DFT results

Crystal  System  Functional  Remark  Formation energy taking CH4(g), HI(g) and H2(g) as reference states [eV]
CH2CH2I adsorbate on Ir(111) predosed with 1.9 hfac per square nanometre  1.61 nm² cell, hfac: hexafluoroacetylacetonate  r²SCAN+rVV10//rev-vdW-DF2  the same calculation in rev-vdW-DF2 missed its lab check on clean surfaces  0.36